Computed values

According to harmonic transition-state theory on rev-vdW-DF2, the reaction Al(C2H5)2(hfac)* → Al(C2H5)(hfac)* + C2H5* on Al/Cu-terminated η2-CuAl(001) (axes b < c < a) (hfac: hexafluoroacetylacetonate) (remark: this method missed its lab check on barriers) has a log10 of the forward rate constant in s⁻¹ (200 °C) of 6.8, a log10 of the forward rate constant in s⁻¹ (300 °C) of 7.7, a log10 of the forward rate constant in s⁻¹ (400 °C) of 8.4, a log10 of the backward rate constant in s⁻¹ (300 °C, per site at unit coverages) of 0.6 and a log10 of the reaction probability per collision from the gas (300 °C) of 0.0.